Computed values

Q: What does HSE06+D3 give for O1-NiO₂ (P-3m1, No. 164)?
A: The calculated bandgap is 2.66 eV.

Q: What does r2SCAN+D3(BJ) give for LiH3O2 (C2/m) (-0.75% biaxial strain in the (001) plane)?
A: The calculated bandgap is 5.71 eV.

Q: What does HSE06 give for NiRu₇ (Fm-3m, No. 225)?
A: The calculated bandgap is 0.00 eV.

Task: estimate the PBEsol+DMFT result for MnO₆Pb₂W (C2/m, No. 12).
Answer: calculated bandgap 2.35 eV

Task: estimate the PBEsol result for CuP₄Pd₃Sr₂ (P-4m2, No. 115) ((001) plane strained biaxially by -1.5%).
Answer: calculated bandgap 0.00 eV

Q: What does HSE06 give for ordered CdSe₀.₅Te₀.₅ (R3m, No. 160)?
A: The calculated bandgap is 1.08 eV.

Q: What does PBEsol give for CuHfTi (P4/nmm, No. 129) ((110) plane strained biaxially by +0.75%)?
A: The calculated bandgap is 0.00 eV.

Q: What does HSE06 give for MgLa2VO6 (R-3)?
A: The calculated bandgap is 2.80 eV.

Q: What does r2SCAN give for CuNV₃ (Pm-3m, No. 221)?
A: The calculated bandgap is 0.00 eV.

Q: What does HSE06+D3(BJ) give for C₆H₁₄P₄O₄Te₂ (P-1, No. 2) ((001) plane strained biaxially by -1.2%)?
A: The calculated bandgap is 1.11 eV.

Task: estimate the HSE06 result for Zn4HgSeTe4 (P1) (+2.4% biaxial strain in the (001) plane, other dimensions held).
Answer: calculated bandgap 1.33 eV

Q: What does HSE06 give for Mo₂Se (P-3m1, No. 164)?
A: The calculated bandgap is 0.00 eV.